Simulation summary

Within DFT-r2SCAN, AgIn₅ [Cmmm, No. 65] (+0.8% (100) biaxial strain) is found to have a longest Ag–neighbour distance in the first coordination sphere of 3.237 Å and an out-of-plane strain normal to (100) of -0.745 %.
Ag₄Sn [C2/m, No. 12] (+2.4% (100) biaxial strain) was studied in DFT-r2SCAN, where its longest Ag–neighbour distance in the first coordination sphere equals 3.059 Å and its out-of-plane strain normal to (100) equals -3.385 %.
Pt₅Ag₃ [Amm2, No. 38] (-1% (001) biaxial strain) was studied in DFT-r2SCAN, where its longest Ag–neighbour distance in the first coordination sphere equals 2.990 Å and its out-of-plane strain normal to (001) equals 1.225 %.
Ag4C4N4Te3S [Pm] (+1.5% biaxial strain in the (001) plane) was studied in DFT-PBEsol, where its longest Ag–neighbour distance in the first coordination sphere equals 2.177 Å and its out-of-plane strain normal to (001) equals 0.048 %.